gas-phase dissociation Ir(EtCp)(C2H4)2⁺ → Ir(EtCp)(C2H4)⁺ + C2H4 by ωB97M-V//ωB97X-D3(BJ) (remark: not checked against measurements) → dissociation energy D_0 1.90 eV
the gas-phase dissociation FeOBr⁺ → FeBr⁺ + O by ωB97M-V//ωB97X-D3(BJ) (remark: not checked against measurements; unsure, as CCSD(T) disagrees; the double hybrid and the other functionals disagree) → dissociation energy D_0 1.88 eV
the gas-phase dissociation ZnH(NEtMe)⁺ → ZnH + NEtMe⁺ (rearranged) by ωB97M-V//ωB97X-D3(BJ) (remark: not checked against measurements) → dissociation energy D_0 0.73 eV
gas-phase reaction TaHF2⁻ → TaHF + F⁻ by ωB97M-V//ωB97X-D3(BJ) (remark: not checked against measurements; a ground state's spin is unsure) → dissociation energy D_0 4.44 eV
gas-phase dissociation B(vinyl)2⁻ → B(vinyl) + C2H3⁻ by ωB97M-V//ωB97X-D3(BJ) (remark: not checked against measurements) → dissociation energy D_0 3.86 eV
gas-phase dissociation Hf(OMe)4(NCMe)⁺ → Hf(OMe)4⁺ + MeCN, NCMe: acetonitrile by ωB97M-V//ωB97X-D3(BJ) (remark: not checked against measurements) → dissociation energy D_0 1.52 eV
reaction CH2I2⁺(g, rearranged) → CHI2(g) + H⁺(g) by ωB97M-V//ωB97X-D3(BJ) (remark: not checked against measurements) → dissociation energy D_0 8.46 eV
the gas-phase dissociation GaMe(NCO)⁺ → Ga(NCO)⁺ + CH3 by ωB97M-V//ωB97X-D3(BJ) (remark: not checked against measurements) → dissociation energy D_0 3.85 eV
gas-phase dissociation AlCl2(NMe2)⁺ → AlCl2 + NMe2⁺ by ωB97M-V//ωB97X-D3(BJ) (remark: not checked against measurements; a ground state's spin is unsure; the ion is taken intact, though it has a lower isomer) → dissociation energy D_0 4.45 eV
gas-phase dissociation GaCl2(dmp)⁺ → GaCl2 + dmp⁺ (rearranged), dmp: 3-dimethylaminopropyl by ωB97M-V//ωB97X-D3(BJ) (remark: not checked against measurements) → dissociation energy D_0 0.57 eV
gas-phase dissociation GaMe(nBu)⁺ → Ga(nBu)⁺ + CH3 by ωB97M-V//ωB97X-D3(BJ) (remark: not checked against measurements) → dissociation energy D_0 3.10 eV
gas-phase fragmentation of the SO2H2⁻ anion to HSO2⁻ and atomic hydrogen by ωB97M-V//ωB97X-D3(BJ) (remark: not checked against measurements; the ion is at best metastable; a dipole-bound anion wouldn't show in this basis) → dissociation energy D_0 0.28 eV